compound	system	method	remark	electron injection barrier shift (positive = EWF increase) [eV]
La on Si's site in a stack of amorphous SiO<sub>2</sub> between Mo(110) electrodes with 1.8 more O per nm²	site in the amorphous SiO<sub>2</sub> film with 4 O bonds, 3.9 Å from the electrode's outermost plane at interface 1, 8.9×10¹³ cm⁻²	r2SCAN	one site in one model; the defect moves or rebonds away from this site; includes a wider rearrangement of the stack; only its sign was checked against measurements	0.52
Al on Ti's site in a stack of monoclinic HfO2(001) between TiN(111) electrodes	in the electrode's outer plane at interface 1, at a site bonded to 1 Hf + 3 N + 1 O, 6.3×10¹³ per cm²	PBEsol	one site in one model; the oxide holds a little charge at the Fermi level; only its sign was checked against measurements	-0.01
O_i in an W(110)/a-HfO<sub>2</sub>/W(110) stack	interface 2, 2.2 Å from the electrode's surface plane, 8.8×10¹³ /cm²	r2SCAN	one site in one model; includes another atom's leaving its site; includes a wider rearrangement of the stack; another form of the defect shifts it differently; only its sign was checked against measurements	0.12
Ti on Hf's site in a stack of monoclinic HfO2(001) between Ti3AlC(001) electrodes	3.0 Å from the electrode's outer plane at interface 1, at a site bonded to 6 O, 7.5×10¹³ per cm²	LAK	one site in one model; another form of the defect shifts it differently; only its sign was checked against measurements	0.20
F on O's site in a stack of amorphous Al2O3 between TaN(001) electrodes	2.0 Å from the electrode's outer plane at interface 1, at a site bonded to 2 Al + 1 Ta, 8.0×10¹³ per cm²	PBEsol	one site in one model; only its sign was checked against measurements	-0.20
N substituting for O in an orthorhombic Hf<sub>0.5</sub>Zr<sub>0.5</sub>O<sub>2</sub> stack between TiN(111) electrodes with 5.6 nm⁻² excess O	1.3 Å from the outermost electrode layer at interface 2, site with 3 Ti + 1 Zr nearest neighbours, areal density 6.3×10¹³ cm⁻²	HSE06	one site in one model; run without spin; only its sign was checked against measurements	0.08
an N vacancy in a stack of amorphous ZrO2 between TiN(001) electrodes with 5.2 more O per nm²	in the electrode's outer plane at interface 1, at a site bonded to 5 Ti, 8.6×10¹³ per cm²	r2SCAN	one site in one model; the defect moves or rebonds away from this site; includes another atom's leaving its site; includes a wider rearrangement of the stack; only its sign was checked against measurements	-0.19
C on O's site in a stack of amorphous Al2O3 between W(110) electrodes with 6.2 more O per nm²	1.2 Å from the electrode's outer plane at interface 1, at a site bonded to 1 Al + 3 W, 8.8×10¹³ per cm²	HSE06	one site in one model; only its sign was checked against measurements	0.22
oxygen vacancy in TaN(001)/a-HfO<sub>2</sub>/TaN(001) stack (+4.8 O/nm²)	2.0 Å from the outermost electrode layer at interface 1, site with 2 Hf + 1 Ta nearest neighbours, areal density 8.0×10¹³ cm⁻²	r2SCAN	one site in one model; includes another atom's leaving its site; only metastable here; only its sign was checked against measurements	-0.03
C_O point defect in a-HfO<sub>2</sub> sandwiched by Pt(111) contacts	1.2 Å from the outermost electrode layer at interface 1, site with 2 Hf + 1 Pt nearest neighbours, areal density 9.9×10¹³ cm⁻²	HSE06	one site in one model; the defect moves or rebonds away from this site; includes another atom's leaving its site; includes a wider rearrangement of the stack; run without spin; only its sign was checked against measurements	0.06
interstitial N in a heterostructure of monoclinic HfO<sub>2</sub>(010) between Mo(110) electrodes	interface 1, 1.4 Å from the electrode's surface plane, 9.4×10¹³ /cm²	LAK	one site in one model; only its sign was checked against measurements	0.08
nitrogen vacancy in a stack of a-Al<sub>2</sub>O<sub>3</sub> between two TiN(001) electrodes	N = 8.6×10¹³ cm⁻², inside the electrode at 4.2 Å from interface 1, first shell of 6 Ti	r2SCAN	one site in one model; only its sign was checked against measurements	0.02